Q: What does CCSD(T)//ωB97M-V give for the gas-phase reaction InCl2(NHEt) → InCl2(NH2) + C2H4 (remark: not checked against measurements)?
A: The ΔH‡ (298 K), one step is 268.3 kJ/mol.

Q: What does ωB97M-V//PBE0-D3(BJ) give for the gas-phase reaction GeMe3(OEt) → GeMe3(OH) + C2H4 (remark: not checked against measurements)?
A: The ΔH‡ (298 K), one step is 262.9 kJ/mol, the GTS − G_reactants at 298 K and 1 bar, single step is 261 kJ/mol, the GTS − G_reactants at 500 K and 1 bar, single step is 260 kJ/mol and the GTS − G_reactants at 700 K and 1 bar, single step is 258 kJ/mol.

Q: What does ωB97M(2)//ωB97M-V give for the gas-phase reaction Si3H8 → Si2H6 + SiH2 (remark: the same calculation in ωB97M-V missed its lab check on main-group barriers; the saddle lies below the separated products)?
A: The enthalpy of activation at 298 K for a single step is 176.1 kJ/mol.

Task: estimate the ωB97M(2)//PBE0-D3(BJ) result for the gas-phase reaction Zn(NEt2)2 + H2S → Zn(NEt2)(SH) + HNEt2 (remark: not checked against measurements; the reactants first form a complex; the barrier from the reactants' complex may be much higher).
Answer: ΔH‡ (298 K), one step, relative to separated reactants -2.4 kJ/mol

Q: What does ωB97M(2)//PBE0-D3(BJ) give for the gas-phase reaction InMe2(OiPr) + NH3 → InMe(NH2)(OiPr) + CH4 (remark: not checked against measurements; the barrier from the reactants' complex may be much higher)?
A: The ΔH‡ (298 K), one step, relative to separated reactants is 89.2 kJ/mol.

Task: estimate the CCSD(T)//PBE0-D3(BJ) result for the gas-phase reaction Ti(vinyl)(NMe2)3 → TiH(NMe2)3 + C2H2 (remark: not checked against measurements).
Answer: ΔH‡ (298 K), one step 198.4 kJ/mol

Task: estimate the ωB97M-V//ωB97X-D3(BJ) result for the gas-phase silylation TiCl4 + SiH2Cl2 → Ti(SiHCl2)Cl3 + HCl (remark: not checked against measurements).
Answer: ΔH‡(298 K) relative to separated reactants on the singlet surface 195.5 kJ/mol

Task: estimate the ωB97M-V//PBE0-D3(BJ) result for the gas-phase reaction Sn(iBu)4 → SnH(iBu)3 + Me2C=CH2 (remark: not checked against measurements).
Answer: ΔH‡ (298 K), one step 291.8 kJ/mol, GTS − G_reactants at 298 K and 1 bar, single step 294 kJ/mol, GTS − G_reactants at 500 K and 1 bar, single step 294 kJ/mol and GTS − G_reactants at 700 K and 1 bar, single step 294 kJ/mol

Q: What does ωB97M-V//PBE0-D3(BJ) give for the gas-phase reaction Sn(OEt)4 + NH3 → Sn(NH2)(OEt)3 + EtOH (remark: not checked against measurements; the saddle lies below the separated products; the barrier from the reactants' complex may be much higher)?
A: The ΔH‡ (298 K), one step, relative to separated reactants is 7.2 kJ/mol, the Gibbs free energy of activation at 298 K and 1 bar (one step, relative to separated reactants) is 56 kJ/mol, the Gibbs free energy of activation at 500 K and 1 bar (one step, relative to separated reactants) is 87 kJ/mol and the Gibbs free energy of activation at 700 K and 1 bar (one step, relative to separated reactants) is 118 kJ/mol.

Task: estimate the CCSD(T)//PBE0-D3(BJ) result for the gas-phase reaction Zn(C2H5)I → ZnHI + C2H4 (remark: the same calculation in ωB97M-V missed its lab check on main-group barriers).
Answer: enthalpy of activation at 298 K for a single step 204.9 kJ/mol